First-principles data

Potassium substituting for gallium (K_Ga) in wurtzite gallium mononitride (charge -2, atom: Ga with 4 N at 1.86 to 1.98 Å, 3.2 Å from the defect) was studied in r²SCAN ΔSCF (remark: such values missed their lab check, which had only other elements), where its ΔE_B(Ga 2p) relative to the perfect crystal equals -0.97 eV, its initial-state component of the gallium 2p XPS chemical shift, referenced to the defect-free host equals -0.94 eV and its ΔE_B(Ga 2p) due to final-state effects (vs. the pristine host) equals -0.03 eV.
A Ga atom (neighbours O at 1.87, 1.90 and 1.92 Å; H at 1.57 Å; nearest metal Zn at 3.00 Å; 1.57 Å from the defect) at an O vacancy holding one H (charge +1; as H on metal; the missing O was bonded to 2 Ga and 1 Zn; nearest metals Ga at 1.6 Å, Zn at 2.6 Å, Ga at 2.7 Å, Ga at 2.9 Å and Ga at 3.1 Å) in amorphous multicomponent oxide with In, Ga and Zn cations in a mole ratio of 1:2:1 was studied in LAK ΔSCF on r²SCAN geometries (remark: not checked against measurements; a learned potential made the glass; without the cell's charged background, about 0.2 eV higher per unit of positive charge), where its XPS chemical shift ΔE_b of the Ga 2p level relative to its mean in the defect-free film equals 0.32 eV.
Within LAK ΔSCF on r²SCAN geometries, a Ga atom (with a share of the trapped electrons; neighbours O at 1.89, 1.90 and 2.06 Å; nearest metal Zn at 2.42 Å; 3.33 Å from the defect) at interstitial H (charge -1; as a hydroxyl; nearest metals Ga at 2.4 Å, Zn at 2.4 Å, Zn at 2.8 Å, Zn at 3.0 Å and Zn at 3.1 Å) in a-GaZnO (Ga:Zn = 1:5) (remark: not checked against measurements; a learned potential made the glass; metals trap two of the electrons, and in HSE06 such forms are almost never as stable as charge +1; includes a lasting rearrangement of the glass; without the cell's charged background, about 0.2 eV higher per unit of positive charge) is found to have a XPS chemical shift ΔE_b of the Ga 2p level relative to its mean in the defect-free film of -0.42 eV.
Within r²SCAN ΔSCF on HSE06 geometries, a Ga atom (bonded to 3 O at 1.80 to 1.83 Å and 1 F at 1.91 Å; bonded to the added F; 5.8 Å into the amorphous InGaZnO4 from the interface) at an O vacancy with added F (charge +1; 6.4 Å into the amorphous InGaZnO4 from the interface) in a stack of amorphous InGaZnO4 with an amorphous SiO2 overlayer (remark: atoms' shifts narrowly missed their lab check; one small model of the interface) is found to have a Ga 2p core-level shift with respect to the mean binding energy in the interior of a-InGaZnO4 without the defect of 0.59 eV.
Within r²SCAN ΔSCF, a Ga atom (neighbours O at 1.84, 1.85, 1.90 and 1.91 Å; nearest metal In at 2.96 Å) in amorphous In-Ga-Zn oxide (In:Ga:Zn = 10:1:1) (defect-free, quenched sample 7) (remark: not checked against measurements; a learned potential made the glass) is found to have a XPS chemical shift ΔE_b of the Ga 2p level relative to its mean in the defect-free film of 0.13 eV.
Within HSE06 ΔSCF on r²SCAN geometries, a Ga atom (neighbours O at 1.83, 1.85, 1.85, 2.01 and 2.17 Å; nearest metal Ga at 2.93 Å) in amorphous multicomponent oxide with In, Ga and Zn cations in a mole ratio of 1:4:1 (non-defective cell, melt-quench realization 7) (remark: not checked against measurements; a learned potential made the glass) is found to have a XPS chemical shift ΔE_b of the Ga 2p level relative to its mean in the defect-free film of -0.15 eV.
A Ga atom (neighbours O at 1.81, 1.83, 1.87 and 1.88 Å; nearest metal In at 2.93 Å; 3.88 Å from the defect) at interstitial H (charge +1; as a hydroxyl; nearest metals Ga at 2.3 Å, Ga at 2.6 Å, In at 2.6 Å, In at 3.0 Å and Ga at 3.0 Å) in amorphous multicomponent oxide with In, Ga and Zn cations in a mole ratio of 2:3:1 was studied in HSE06 ΔSCF on r²SCAN geometries (remark: not checked against measurements; a learned potential made the glass; without the cell's charged background, about 0.2 eV higher per unit of positive charge), where its XPS chemical shift ΔE_b of the Ga 2p level relative to its mean in the defect-free film equals -0.05 eV.
A Ga atom (bonded to 1 O at 1.87 Å and 3 N at 1.92 to 2.07 Å; 2.7 Å from the defect's centre; 1.6 Å into the GaN from the interface) at an N vacancy with added 2 H (charge +1; 0.3 Å into the amorphous SiO2 from the interface) in a stack of SiO2/GaN(1-100) stack was studied in PBEsol ΔSCF on HSE06 geometries (remark: atoms' shifts narrowly missed their lab check; one small model of the interface; atoms move off their sites; a lower structure may be missing), where its XPS binding-energy shift of Ga 2p from the same atom's defect-free value equals 0.20 eV, its Ga 2p initial-state shift referenced to the same atom without the defect equals 0.13 eV and its Ga 2p ΔBE, final-state part (with defect minus without, same atom) equals 0.07 eV.
A Ga atom (bonded to 3 N at 1.93 Å; 2.0 Å from the defect's centre; 6.2 Å into the GaN from the interface at the Ga face (0001) of GaN) at an N vacancy (charge +1; 6.2 Å into the GaN from the interface at the N face (000-1) of GaN) in a stack of pseudomorphic Al0.25Ga0.75N/GaN(0001) was studied in r²SCAN ΔSCF on HSE06 geometries (remark: atoms' shifts narrowly missed their lab check; one small model of the interface; the alloy is an ordered stand-in), where its XPS binding-energy shift of Ga 2p from the same atom's defect-free value equals 0.54 eV.
A Ga atom (neighbours O at 1.81, 1.82, 1.86 and 1.92 Å; nearest metal Ga at 2.76 Å; 2.17 Å from the defect) at an O vacancy (charge +2; the missing O was bonded to 1 In and 2 Ga; nearest metals Ga at 2.2 Å, In at 2.3 Å, Ga at 2.7 Å, Ga at 2.9 Å and Ga at 3.3 Å) in a-InGaO (In:Ga = 1:5) was studied in HSE06 ΔSCF on r²SCAN geometries (remark: not checked against measurements; a learned potential made the glass; without the cell's charged background, about 0.2 eV higher per unit of positive charge), where its XPS chemical shift ΔE_b of the Ga 2p level relative to its mean in the defect-free film equals 0.57 eV.
A Ga atom (with a share of the trapped electrons; neighbours O at 1.89, 1.93 and 1.93 Å; nearest metal Zn at 2.51 Å; 1.71 Å from the defect) at an O vacancy (charge 0; the missing O was bonded to 1 Ga and 3 Zn; nearest metals Zn at 1.6 Å, Ga at 1.7 Å, Zn at 2.3 Å, Zn at 2.5 Å and In at 3.2 Å) in amorphous In-Ga-Zn oxide (In:Ga:Zn = 3:2:1) was studied in HSE06 ΔSCF on r²SCAN geometries (remark: not checked against measurements; a learned potential made the glass), where its XPS chemical shift ΔE_b of the Ga 2p level relative to its mean in the defect-free film equals -0.82 eV.
A Ga atom (with a share of the trapped electrons; neighbours O at 1.92, 1.93 and 1.94 Å; nearest metal Zn at 2.49 Å; 1.62 Å from the defect) at an O vacancy holding one H (charge -1; as H on metal; the missing O was bonded to 1 Ga and 2 Zn; nearest metals Ga at 1.6 Å, Zn at 1.7 Å, Zn at 2.3 Å, Zn at 3.1 Å and Zn at 3.2 Å) in amorphous multicomponent oxide with In, Ga and Zn cations in a mole ratio of 1:1:4 was studied in HSE06 ΔSCF on r²SCAN geometries (remark: not checked against measurements; a learned potential made the glass; metals trap two of the electrons, and in HSE06 such forms are almost never as stable as charge +1; without the cell's charged background, about 0.2 eV higher per unit of positive charge), where its XPS chemical shift ΔE_b of the Ga 2p level relative to its mean in the defect-free film equals -0.45 eV.
Within r²SCAN ΔSCF on HSE06 geometries, a Ga atom (bonded to 5 O at 1.91 to 2.01 Å; 3.7 Å from the defect's centre; 0.6 Å into the amorphous InGaZnO4 from the interface) at a Ga vacancy with added 2 H (charge -1; 2.3 Å into the amorphous InGaZnO4 from the interface) in a stack of amorphous Al2O3 on amorphous InGaZnO4 (remark: atoms' shifts narrowly missed their lab check; one small model of the interface; includes a wider rearrangement of the stack; an unsure alignment; the passivant doesn't stay bonded at the defect) is found to have a XPS binding-energy shift of Ga 2p from the same atom's defect-free value of -0.85 eV.
Within r²SCAN ΔSCF, a Ga atom (neighbours O at 1.84, 1.86 and 1.86 Å; H at 1.66 Å; nearest metal Zn at 2.73 Å; 1.66 Å from the defect) at an O vacancy holding one H (charge +1; as H on metal; the missing O was bonded to 3 Ga; nearest metals Ga at 1.8 Å, Ga at 1.9 Å, Ga at 2.9 Å, Ga at 3.5 Å and Zn at 3.5 Å) in a-GaZnO (Ga:Zn = 2:1) (remark: not checked against measurements; a learned potential made the glass; without the cell's charged background, about 0.2 eV higher per unit of positive charge) is found to have a XPS chemical shift ΔE_b of the Ga 2p level relative to its mean in the defect-free film of 0.25 eV.
A Ga atom (with a share of the trapped electrons; neighbours O at 1.86, 1.87 and 1.88 Å; nearest metal Zn at 2.58 Å; 1.71 Å from the defect) at an O vacancy with one H 2.9 Å away (charge -1; as H on metal; the missing O was bonded to 1 Ga and 3 Zn; the metals nearest to the vacant site are Zn at 1.7 Å, Ga at 1.7 Å, Zn at 1.7 Å, Zn at 2.6 Å and Zn at 2.9 Å) in amorphous multicomponent oxide with In, Ga and Zn cations in a mole ratio of 1:3:6 was studied in HSE06 ΔSCF on r²SCAN geometries (remark: not checked against measurements; a learned potential made the glass; metals trap two of the electrons, and in HSE06 such forms are almost never as stable as charge +1; without the cell's charged background, about 0.2 eV higher per unit of positive charge), where its XPS chemical shift ΔE_b of the Ga 2p level relative to its mean in the defect-free film equals -0.71 eV.
Within PBEsol ΔSCF on HSE06 geometries, a Ga atom (bonded to 4 N at 1.84 to 2.03 Å; 1.8 Å from the defect's centre; 1.3 Å into the GaN from the interface at the N face (000-1) of GaN) at an N dangling bond (backed by three Ga) (charge -1; 0.8 Å into the GaN from the interface at the N face (000-1) of GaN) in a stack of Si3N4 on polar-face GaN (remark: atoms' shifts narrowly missed their lab check; one small model of the interface) is found to have a XPS binding-energy shift of Ga 2p from the same atom's defect-free value of -0.93 eV, a Ga 2p initial-state shift referenced to the same atom without the defect of -0.90 eV and a Ga 2p ΔBE, final-state part (with defect minus without, same atom) of -0.03 eV.
A Ga atom (neighbours O at 1.82, 1.97, 2.06 and 2.09 Å; H at 1.57 Å; nearest metal Ga at 3.12 Å; 1.57 Å from the defect) at an O vacancy holding one H (charge -1; as H on metal; the missing O was bonded to 3 Ga; nearest metals Ga at 1.4 Å, Ga at 1.7 Å, Ga at 2.1 Å, Ga at 3.1 Å and Ga at 3.5 Å) in Ga2O3 (amorphous) was studied in HSE06 ΔSCF on r²SCAN geometries (remark: not checked against measurements; a learned potential made the glass; metals trap two of the electrons; without the cell's charged background, about 0.2 eV higher per unit of positive charge), where its XPS chemical shift ΔE_b of the Ga 2p level relative to its mean in the defect-free film equals -0.66 eV.
A Ga atom (neighbours O at 1.82, 1.85 and 1.86 Å; H at 1.65 Å; nearest metal Zn at 3.03 Å; 1.65 Å from the defect) at an O vacancy holding one H (charge +1; as H on metal; the missing O was bonded to 2 Ga and 1 Zn; nearest metals Zn at 1.9 Å, Ga at 2.0 Å, Ga at 3.1 Å, Zn at 3.3 Å and Zn at 3.5 Å) in a-GaZnO (Ga:Zn = 1:1) was studied in HSE06 ΔSCF on r²SCAN geometries (remark: not checked against measurements; a learned potential made the glass; without the cell's charged background, about 0.2 eV higher per unit of positive charge), where its XPS chemical shift ΔE_b of the Ga 2p level relative to its mean in the defect-free film equals 0.08 eV.
A Ga atom (neighbours O at 1.82, 1.82 and 1.91 Å; H at 1.56 Å; nearest metal In at 3.01 Å; 1.56 Å from the defect) at an O vacancy holding one H (charge +1; as H on metal; the missing O was bonded to 2 In, 1 Ga and 1 Zn; nearest metals Ga at 1.7 Å, In at 2.2 Å, In at 2.3 Å, Zn at 2.7 Å and Ga at 3.2 Å) in amorphous multicomponent oxide with In, Ga and Zn cations in a mole ratio of 3:1:1 was studied in LAK ΔSCF on r²SCAN geometries (remark: not checked against measurements; a learned potential made the glass; includes a lasting rearrangement of the glass; without the cell's charged background, about 0.2 eV higher per unit of positive charge), where its XPS chemical shift ΔE_b of the Ga 2p level relative to its mean in the defect-free film equals 0.26 eV.
A Ga atom (with a share of the trapped electrons; neighbours O at 1.92, 1.93 and 1.96 Å; nearest metal Ga at 2.39 Å; 3.39 Å from the defect) at interstitial H (charge -1; as a hydroxyl; nearest metals Ga at 2.5 Å, Ga at 2.5 Å, Ga at 2.5 Å, Zn at 2.6 Å and Ga at 3.2 Å) in a-GaZnO (Ga:Zn = 5:1) was studied in r²SCAN ΔSCF (remark: not checked against measurements; a learned potential made the glass; metals trap two of the electrons; without the cell's charged background, about 0.2 eV higher per unit of positive charge), where its XPS chemical shift ΔE_b of the Ga 2p level relative to its mean in the defect-free film equals -0.14 eV.
Within HSE06 ΔSCF, a Ga atom (bonded to 3 O at 1.89 to 1.92 Å and 1 In at 2.71 Å; 1.8 Å from the defect's centre; 1.2 Å into the amorphous In3GaZn2O8 from the interface) at an O vacancy (charge 0; 1.1 Å into the amorphous In3GaZn2O8 from the interface) in a stack of amorphous In3GaZn2O8 with an amorphous Al2O3 overlayer (remark: atoms' shifts narrowly missed their lab check; one small model of the interface; includes a wider rearrangement of the stack; atoms move off their sites) is found to have a Ga 2p core-level shift with respect to the mean binding energy in the interior of a-In3GaZn2O8 without the defect of -0.33 eV.
Within LAK ΔSCF on r²SCAN geometries, a Ga atom (neighbours O at 1.86, 1.88, 1.89 and 2.05 Å; H at 1.70 Å; nearest metal Ga at 2.78 Å; 1.7 Å from the defect) at an O vacancy holding one H (charge +1; as H on metal; the missing O was bonded to 1 In and 3 Ga; nearest metals Ga at 1.9 Å, Ga at 1.9 Å, Ga at 2.2 Å, In at 2.3 Å and Ga at 3.4 Å) in a-InGaO (In:Ga = 1:2) (remark: not checked against measurements; a learned potential made the glass; without the cell's charged background, about 0.2 eV higher per unit of positive charge) is found to have a XPS chemical shift ΔE_b of the Ga 2p level relative to its mean in the defect-free film of 0.03 eV.
Within PBEsol ΔSCF on r²SCAN geometries, a defect pair of fluorine substituting for carbon and gallium substituting for silicon (F_C–Ga_Si) in 4H-carborundum [P6_3mc] (4H polytype, charge 0, on the Si site with 4 C at 1.89 to 1.90 Å and the C site with 4 Si at 1.89 Å, atom: Ga with 3 C at 1.94 to 1.95 Å and 1 F at 2.07 Å, part of the defect) (remark: such values missed their lab check, which had only other elements) is found to have a Ga 2p binding energy minus that of gallium substituting for silicon in charge state -1 of 1.17 eV.
Within r²SCAN ΔSCF, a metal with a share of the trapped electrons at interstitial H (charge -1; with two electrons trapped on metals) in amorphous multicomponent oxide with In, Ga and Zn cations in a mole ratio of 1:1:2 (remark: not checked against measurements; a learned potential made the glass; without the cell's charged background, about 0.2 eV higher per unit of positive charge; some sites may ionize in a larger cell; some sites aren't minima in HSE06; most sites include a lasting rearrangement of the glass; most sites are probably less stable than at charge +1) is found to have an average Ga 2p binding energy shift for 8 sites occupied by Ga, with respect to the Ga average in the defect-free film of -0.58 eV, a min. ΔBE(Ga 2p) (8 Ga sites, vs. mean Ga BE of the defect-free film) of -0.74 eV and a ΔBE(Ga 2p) relative to the Ga mean in the defect-free film (max of 8 Ga sites) of -0.50 eV.